Computed values

r²SCAN gives Pd₄Pt₄Al intermetallic (I4/mmm, tetragonal) a reflectance (λ = 450 nm) of 64 %, a reflectance (λ = 550 nm) of 69 %, a reflectance (λ = 633 nm) of 73 % and a reflectance (λ = 650 nm) of 74 %. r²SCAN gives Ca2Rh3CuAs4 (P-4m2) a calcium 3d density of states at the Fermi energy per eV per calcium atom of 0.30, a rhodium 4d density of states at the Fermi energy per eV per rhodium atom of 0.78, a copper 3d density of states at the Fermi energy per eV per copper atom of 0.19, an arsenic 4s density of states at the Fermi energy per eV per arsenic atom of 0.081 and an arsenic 4p density of states at the Fermi energy per eV per arsenic atom of 0.42. r²SCAN predicts that CSbTi₃ (Cmcm, orthorhombic) has a lightness in the CIE L*a*b* color space of 73, an a* value of 1, a CIE b* of 4 and a CIELAB chroma of 4. r²SCAN predicts that TiNiPdAu intermetallic (I-4m2, tetragonal) has a ρ × λ (worst axis) of 16.4 ×10⁻¹⁶ Ω m².